{"formula": "HfFe₄Al₈", "sg": "#139", "case": "at p = 5 GPa", "xc": "MVS", "calculated VBM–CBM gap [eV]": 0.00}
{"formula": "Mn2Fe3Rh2Ni3", "sg": "P4/mmm", "xc": "PBEsol+DMFT", "largest paramagnetic-state d-shell local moment at long times [Bohr magnetons]": 2.274, "maximum short-time (τ = 0) d-shell moment [Bohr magnetons]": 2.879}